formula	space group	case	functional	remark	result
Ir3Co	P-6m2	-	PBEsol+DMFT	-	highest long-lived on-site d-electron moment in the paramagnetic (PM) phase 0.857 μ_B; maximum equal-time d-shell moment 1.704 μ_B
TiTa2WN4	P3m1	(11-20) face, film thickness 4.3 Å	GGA-PBEsol	-	E_surf 3.21 J/m2
Y3CTe	Cmcm	substitutional Hf on the Y site (14-fold site), 1/18 substitution	v2-sregTM	-	average DOS within approximately ±0.4 eV of the Fermi level 0.701 states/eV per atom
Hf3Cr2N5	I4/mmm	-	SevenNet-l3i5 (machine-learned potential)	-	atomic volume 10.9 A^3/atom
PrRu2P2	I4/mmm	(100) face, film thickness 8.1 Å	BEEF-vdW	doubtful: it includes the strain energy of another functional's geometry	E_surf 1.70 J/m2
SrVP2O8	C2/m	neutral Sr vacancy, 48-atom cell	BEEF-vdW	-	net spin magnetic moment per cell 2 μ_B; largest on-site spin moment 0.631 μ_B
IrRh4	I4/m	(110) face, film thickness 4.2 Å	r2SCAN+D3(BJ)-ATM	-	computed band gap 0.00 eV
CaLa2Ag3Au3	P-62m	-	MS-B86bl	doubtful: it includes the strain energy of another functional's geometry	mixing enthalpy with respect to P6/mmm CaLa2Ag6 and P6/mmm CaLa2Au6 -22.93 meV atom⁻¹